DFT results

low-density amorphous InGaZnO4 (4.75 g/cm³), Zn atom (neighbours O at 1.89, 1.95, 1.99 and 2.10 Å; nearest metal In at 2.98 Å; 3.66 Å from the defect) at an O vacancy holding two H (charge +1; as two H on metals; the missing O was bonded to 2 In and 1 Ga; nearest metals Ga at 1.7 Å, In at 2.0 Å, In at 2.4 Å, Ga at 3.3 Å and Zn at 3.9 Å) by LAK on r2SCAN geometries (remark: a learned potential made the glass; the structure isn't a minimum in HSE06; this form is never the stable one in HSE06) -> local s spin magnetization inside the PAW sphere 0.000 electrons, spin-up minus spin-down p occupancy of the atom's PAW sphere 0.002 electrons, local d spin magnetization in the PAW sphere 0.005 electrons